r²SCAN gives an O atom (bonded to 2 Ga and 1 Zn; 2.97 Å from the defect) at interstitial H (charge -1; as H on metal; nearest metals Zn at 1.8 Å, In at 2.0 Å, Zn at 2.0 Å, Ga at 3.1 Å and Zn at 3.6 Å) in amorphous In-Ga-Zn-O (In:Ga:Zn = 1:3:2) (remark: not checked against measurements; a learned potential made the glass; usually not the lowest form at this charge; includes a lasting rearrangement of the glass; without the cell's charged background, about 0.2 eV higher per unit of positive charge; with the core hole its sign may differ) an initial-state O 1s core-level shift (CLS) from the mean O binding energy in the defect-free film of 0.47 eV and an O 1s binding energy shift in the initial-state approximation, relative to the same atom without the defect of 0.31 eV.